Task: estimate the r2SCAN meta-GGA result for Y4Ga2O9 [P21/c, no. 14].
Answer: shear modulus 63 GPa and elastic modulus 163 GPa

Task: estimate the r2SCAN meta-GGA result for ThFe2Co3 [Cmmm].
Answer: shear modulus 41 GPa and elastic modulus 111 GPa